{"compound": "loss of one H atom from adsorbed HN(CH3)2 to the surface, forming N(CH3)2* and H*, on Al-terminated NiAl(100)", "method": "RPBE//rev-vdW-DF2", "activation barrier relative to the adsorbed reactant [eV]": 0.85, "E_TS relative to the gas-phase reactant [eV]": 0.14}
{"compound": "bond-breaking step CH3OH* → CH3O* + H* on oxygen-precovered iridium (111), 9.7 O nm⁻²", "system": "cell cross-section 1.03 nm^2", "method": "rev-vdW-DF2", "remark": "this method missed its lab check on clean surfaces' barriers; the layer rearranges into a higher form than its reference, and a lower one may exist; the barrier may be too high, as the path starts above the reactants' lowest state; the search may have missed a lower arrangement of the layer", "activation barrier relative to the adsorbed reactant [eV]": 1.34, "reverse reaction barrier with respect to separately adsorbed products [eV]": 0.33}
{"compound": "the reaction AlH(Me-amd)* → AlH* + Me-amd* on Al/Ru-terminated RuAl(110)", "system": "Me-amd: N,N'-dimethylacetamidinate", "method": "r2SCAN+rVV10//rev-vdW-DF2", "remark": "the same calculation in rev-vdW-DF2 missed its lab check; only an estimate, as no saddle converged; the slab's lower magnetic state isn't used", "activation barrier relative to the adsorbed reactant [eV]": 1.05}
{"compound": "reaction Rh(acac)(cod)* → Rh(acac)* + cod* on Rh(211) precovered with 7.3 CO per nm²", "system": "1.78 nm² cell, acac: acetylacetonate, cod: 1,5-cyclooctadiene", "method": "optB88-vdW//rev-vdW-DF2", "remark": "the same calculation in rev-vdW-DF2 missed its lab check on clean surfaces' barriers; DFT didn't follow the whole path", "activation barrier relative to the adsorbed reactant [eV]": 2.85, "E_TS relative to the gas-phase reactant [eV]": 0.63}
{"compound": "reaction Rh(CH2CHCH2)(CO)2* → Rh(CO)2* + CH2CHCH2* on Si-terminated MnP-type RhSi(011) (axes b < a < c) precovered with 3.8 N(CH3)2 per nm²", "system": "cell cross-section 1.58 nm^2", "method": "optB88-vdW//rev-vdW-DF2", "remark": "the same calculation in rev-vdW-DF2 missed its lab check on clean surfaces' barriers; the saddle is mainly another motion than the bond's breaking", "activation barrier relative to the adsorbed reactant [eV]": 0.59, "E_TS relative to the gas-phase reactant [eV]": -1.56, "transition-state energy relative to that on the clean surface, both referenced to the gas phase [eV]": 1.12}
{"compound": "N2H4(a) → NH2NH(a) + H(a) on Ru(0001) precovered with 1.3 2,3-dimethylbutadiene/nm²", "system": "1.59 nm² cell, dmbd: 2,3-dimethylbutadiene", "method": "r2SCAN+rVV10//rev-vdW-DF2", "remark": "the same calculation in rev-vdW-DF2 missed its lab check on clean surfaces' barriers", "activation barrier relative to the adsorbed reactant [eV]": 0.93, "reverse reaction barrier with respect to separately adsorbed products [eV]": 1.71}
{"compound": "the reaction Al(N(CH3)2)Cl* → Al(N(CH3)2)* + Cl* on Al/Cu-terminated η2-CuAl(001) (axes b < c < a)", "method": "optB88-vdW//rev-vdW-DF2", "remark": "the same calculation in rev-vdW-DF2 missed its lab check", "activation barrier relative to the adsorbed reactant [eV]": 0.66}
{"compound": "SiH2Cl2* scission to SiHCl2* + H* on Si-terminated CoSi2 (111) precovered by 3.4 C5H4Et (EtCp) nm⁻²", "system": "cell cross-section 1.49 nm^2", "method": "RPBE//rev-vdW-DF2", "remark": "the layer has a lower arrangement that the search missed; the barrier may be too high, as the path starts above the reactants' lowest state; DFT didn't follow the whole path; the reactant is unbound in this method, so this means little", "activation barrier relative to the adsorbed reactant [eV]": 0.82}
{"compound": "SiH2F2* dissociation to SiHF2* + H* on the Ti5Si3(0001) surface exposing both Si and Ti", "method": "optB88-vdW//rev-vdW-DF2", "remark": "the same calculation in rev-vdW-DF2 missed its lab check; the program warned about an electronic state", "activation barrier relative to the adsorbed reactant [eV]": 0.77, "E_TS relative to the gas-phase reactant [eV]": -1.50}
{"compound": "dissociation of adsorbed CH3CH2CH2CH2 to adsorbed CH3CH2CH2CH and H on Sc/Si-terminated ScSi(010) (unit cell with c < a < b)", "method": "RPBE//rev-vdW-DF2", "activation barrier relative to the adsorbed reactant [eV]": 1.97}
{"compound": "surface reaction CH3OH_ads → CH3O_ads + H_ads on Mo(321) with 1.2 × 10¹⁴ cm⁻² of preadsorbed C6H6", "system": "cell cross-section 1.67 nm^2", "method": "r2SCAN+rVV10//rev-vdW-DF2", "remark": "the same calculation in rev-vdW-DF2 missed its lab check on clean surfaces' barriers", "activation barrier relative to the adsorbed reactant [eV]": 0.37, "reverse reaction barrier with respect to separately adsorbed products [eV]": 2.37}
{"compound": "decomposition of surface-bound Si3H8 to surface-bound SiH3SiH2SiH2 and H on Si-terminated PtSi(011) (b < a < c) bearing an F precoverage of 5.1 per nm²", "system": "cell cross-section 1.58 nm^2", "method": "RPBE//rev-vdW-DF2", "remark": "it may split as it lands; the reactant is unbound in this method, so this means little", "activation barrier relative to the adsorbed reactant [eV]": 0.71}
{"compound": "reaction Zr(CH3)(Cp)* → Zr(CH3)* + (Cp)* on Al-terminated D023-ZrAl3(110)", "method": "r2SCAN+rVV10//rev-vdW-DF2", "remark": "the same calculation in rev-vdW-DF2 missed its lab check", "activation barrier relative to the adsorbed reactant [eV]": 2.63}
{"compound": "Si2Cl6* dissociation to 2 SiCl3* on CoSi(100) (mixed Co/Si termination) with a CO coverage of 3.4 nm⁻²", "system": "cell cross-section 1.17 nm^2", "method": "RPBE//rev-vdW-DF2", "remark": "only an estimate, as no saddle converged; the reactant is unbound in this method, so this means little", "activation barrier relative to the adsorbed reactant [eV]": 1.10}
{"compound": "SiI3OH* → SiI3* + OH* on hex. MoSi2(10-11) (Si-term.)", "method": "r2SCAN+rVV10//rev-vdW-DF2", "remark": "the same calculation in rev-vdW-DF2 missed its lab check; the surface itself rearranges", "activation barrier relative to the adsorbed reactant [eV]": 0.78, "E_TS relative to the gas-phase reactant [eV]": -0.06}
{"compound": "reaction Ni(CH2CHCH2)(Cp)* → Ni(Cp)* + CH2CHCH2* on Si-terminated NiSi2(111) precovered with 5.2 CH2CHCH2 per nm²", "system": "cell cross-section 1.15 nm^2", "method": "r2SCAN+rVV10//rev-vdW-DF2", "remark": "the same calculation in rev-vdW-DF2 missed its lab check on clean surfaces' barriers; the surface itself rearranges; the layer rearranges into a lower form than its reference; the barrier may be too high, as the path starts above the reactants' lowest state; counts from the reactant's rearranged layer; the top may be too high, as its layer is in a higher form than the reactant's; the search may have missed a lower arrangement of the layer; the path may rise further; a lower path may have been missed; only an estimate, as no saddle converged", "activation barrier relative to the adsorbed reactant [eV]": 3.88}